W(CO)6 adsorbed on fluorinated monoclinic HfO2(001), with 7.6 bridging F per nm², coverage 0.95 per nm², intact by r2SCAN+rVV10 (remark: one of several forms of this termination; the surface is metastable, as it has a lower form) => shortest bond length between an O atom of the adsorbate and an Hf atom of the surface 2.50 Å, largest Δd(W-C) on adsorption -0.024 Å, largest Δd(C-O) on adsorption 0.012 Å